Computed values

compound, symmetry, theory, remark, energy of mixing from Hf3Rh4In and Ti3Rh4In in the R-3m structure [meV/atom]
Hf5TiRh8In2, P2/m, HSE06 hybrid DFT, doubtful: it includes the strain energy of another functional's geometry, 2.574